Simulation summary

When Ca/Sn co-substituted wurtzite GaN with cation-site fractions of 25% Ca and 25% Sn (stress-free, one quasi-random Ga24Ca12Sn12N48 cell) is calculated with r2SCAN meta-GGA (remark: not checked against measurements; the gap is narrow, which makes responses unsure), the electromechanical coupling kt² is 5.5 %.